α-Al2O3 (0001) (hydroxylated, bridging OH: 15.3 nm⁻²), C atom (in a molecule with no bond to the surface; bonded to N and 3 C; one of 2 alike) of intact adsorbed W(NtBu)2(NMe2)2, coverage 0.73 per nm² / r2SCAN ΔSCF on r2SCAN+rVV10 geometries (remark: its lab check passed, but had no case like this) / C 1s core-level binding energy (CLBE, from the surface's pre-adsorption vacuum level, aligned to one measured peak) 290.35 eV
(101) face of alpha-cristobalite SiO2 carrying 4.9 hydroxyls per square nanometre as single silanols, C atom (in a molecule with no bond to the surface; bonded to 3 H and C; one of 4 alike) of intact adsorbed SiH3(NiPr2), coverage 0.61 per nm² / r2SCAN ΔSCF on r2SCAN+rVV10 geometries (remark: not checked against measurements) / C 1s binding energy shift relative to C bonded to 3 H and C in gas-phase SiH3(NiPr2) -0.01 eV / C 1s chemical shift in the initial-state approximation, referenced to carbon bonded to 3 H and one C in the free SiH3(NiPr2) molecule 0.64 eV